{"compound": "YScSi2O7", "space_group": "C2/c", "system": "C2 order with 33% unlike pairs", "method": "MACE-MPA-0 (machine-learned potential)", "ΔH_f [eV per atom]": -3.35}
{"compound": "TlLa3", "space_group": "Pm-3m", "system": "+1.5% biaxial (001) strain at constant perpendicular cell length", "method": "GGA-PBEsol", "density of electronic states g(E) within roughly 0.2 eV on either side of the Fermi level [states/eV per atom]": 1.417, "strain energy [meV atom⁻¹]": 4.090, "mean in-plane stress σ_∥ (positive = tensile) [GPa]": 1.354}